Simulation summary

AuPt9Mn2 in P4/mmm, No. 123
functional: r²SCAN
nearest neighbours (Mn–Pt): 2.73 Å
nearest neighbours (Pt–Pt): 2.75 Å
nearest neighbours (Pt–Au): 2.78 Å

Y2Pt4CuAl3 in P-4m2
functional: r²SCAN
nearest neighbours (Pt–Al): 2.44 Å
nearest neighbours (Pt–Cu): 2.55 Å
nearest neighbours (Y–Pt): 3.08 Å

Ba2Pd6AuB in R-3m
functional: r²SCAN
nearest neighbours (Pd–B): 2.09 Å
nearest neighbours (Pd–Au): 2.76 Å
nearest neighbours (Ba–Pd): 3.18 Å

Ba12Sr3Ca in P4/mmm
functional: r²SCAN
nearest neighbours (Ba–Ba): 4.32 Å
nearest neighbours (Ba–Ca): 4.32 Å
nearest neighbours (Ba–Sr): 4.38 Å

Zn2CoMo in P4mm, No. 99
functional: r²SCAN
nearest neighbours (Co–Zn): 2.51 Å
nearest neighbours (Mo–Co): 2.56 Å
nearest neighbours (Zn–Zn): 2.65 Å

AgCu2MgO2(SeO4)2 in P1
functional: r²SCAN
nearest neighbours (Se–O): 1.61 Å
nearest neighbours (Cu–O): 1.79 Å
nearest neighbours (Mg–O): 1.93 Å
nearest neighbours (Ag–O): 2.24 Å

Cu4Sr5 in P63/mcm, No. 193
functional: r²SCAN
nearest neighbours (Sr–Cu): 3.03 Å

Pd6Sr2SiSb in C2/m, No. 12
functional: r²SCAN
nearest neighbours (Pd–Si): 2.38 Å
nearest neighbours (Pd–Sb): 2.64 Å
nearest neighbours (Sr–Pd): 3.13 Å

CaCuF4 in Cmc21
functional: r²SCAN+U
nearest neighbours (Cu–F): 1.89 Å
nearest neighbours (Ca–F): 2.29 Å

Fr2AgCmCl6 in Fm-3m
functional: r²SCAN+rVV10
nearest neighbours (Cm–Cl): 2.68 Å
nearest neighbours (Ag–Cl): 2.70 Å
nearest neighbours (Fr–Cl): 3.81 Å

NaAgMgBr4 in Imma
functional: r²SCAN+rVV10
nearest neighbours (Mg–Br): 2.62 Å
nearest neighbours (Ag–Br): 2.66 Å
nearest neighbours (Na–Br): 2.84 Å

BiY4SbSe2 in P2/m, No. 10
functional: r²SCAN+rVV10
nearest neighbours (Y–Se): 2.92 Å
nearest neighbours (Y–Sb): 3.04 Å
nearest neighbours (Y–Bi): 3.07 Å